Computed values

Within DFT-PBE, Heusler Ni2NbGa is found to have a volume of 13 Å³ per atom.